At the Quantum ESPRESSO (PBE, equivalent core) level, the F–Si(O)–O–Si–CH3 dimer under +0.5% strain shows an O 1s binding energy shift of -0.42 eV and a right-atom Si 2p BE shift of 1.19 eV.
According to Quantum ESPRESSO (PBE, equivalent core), the F–Si(O)–O–Si–OH dimer has an O 1s binding energy shift of 0.18 eV, a shift in 2p binding energy of the Si atom on the left of 2.45 eV and a right-atom Si 2p BE shift of 1.76 eV.